Task: estimate the DD-PBE0 on HSE06 geometries result for the Y–vacancy complex (YAl–VN) in 2H-AlN (charge 0, spin 1/2, about Cs symmetry, nucleus: Al with 3 N at 1.87 to 1.92 Å, 2.93 Å from the atom with the most spin) (remark: the isotropic part lacks core polarization).
Answer: isotropic ²⁷Al hyperfine coupling a 271 MHz and axial ²⁷Al hyperfine coupling b (A∥ = a + 2b) 24.2 MHz

Q: What does r2SCAN on HSE06 geometries give for Be on B's site next to interstitial H in BN in F-43m (charge -1, spin 1/2, about C3v symmetry, nucleus: N with 3 B at 1.52 Å and 1 Be at 1.64 Å, 3.13 Å from the atom with the most spin) (remark: this charge is never the stable one; in a test radical the isotropic part was over 25% off the all-electron value)?
A: The isotropic ¹⁴N hyperfine coupling a is 8.74 MHz and the axial ¹⁴N hyperfine coupling b (A∥ = a + 2b) is 0.60 MHz.